| compound | system | functional | remark | result |
|---|---|---|---|---|
| interstitial La in amorphous W36Si14N50 | relaxed from the largest voids, mean over sites | DFT (r2SCAN) | this method missed its lab check; a learned potential made the glass; the glass settled further at some sites; single hops understate the barrier to diffusion | E_m of the easiest single hop 2.76 eV; dissolution energy at the saddle point of the lowest-barrier hop, relative to bulk La -0.04 eV |
| interstitial Sb in amorphous Pd80Si20 | relaxed from the largest voids, mean over sites | RPBE on r2SCAN geometries | the same calculation in r2SCAN missed its lab check; a learned potential made the glass; single hops understate the barrier to diffusion | E_m of the easiest single hop 0.79 eV |